First-principles data

Compound & Space group & Case & measured & Theory & Remark & net spin moment [μB per atom] \\
\hline
IrCo & R$\bar{3}$m & -0.75% isotropic strain within the (0001) plane & - & PW91 & not the ground state & 0.73 \\
Fe3Pt2Pd3Cu4 & P2/m & - & - & DFT (PBEsol) & not the ground state & 0.94 \\
VPBr & - & isolated sheet, in-plane ε$_{xx}$ = ε$_{yy}$ = -1% & - & DFT (LDA) & doubtful: the smearing may have much effect on the result & 0.00 \\
FePt$_{2}$Ni$_{4}$ & R$\bar{3}$m & - & - & RPBE & - & 0.86 \\
PdNi$_{2}$ & I4/mmm & - & - & DFT (r2SCAN) & - & 0.61 \\
Co$_{2}$SO$_{4}$F$_{2}$ & C2/c & - & - & DFT (r2SCAN) & - & 0.00 \\
hexagonal TaW2ReSe8 & No. 187 & - & - & DFT (LDA) & - & 0.00 \\
Na$_{4}$Cr$_{3}$CoO$_{8}$ & P2/m & - & - & DFT (r2SCAN) & - & 0.19 \\
CuSn3O4 & P4/mmm & - & - & DFT (LDA) & - & 0.00 \\
MnFeCoNi & Pmm2 & uniaxial strain ∥ [100]: +1.6% & unstrained MnFeCoNi (fcc, Fm-3m): saturation moment per atom 0.19 μB (as-cast, not at 0 K) & DFT (PBEsol) & - & 0.00 \\
Li8Eu7Sn10 & Cmmm & - & - & PBE+U & - & 2.02 \\
CoC2N2S2 & - & sheet & - & DFT (PBEsol) & - & 0.14 \\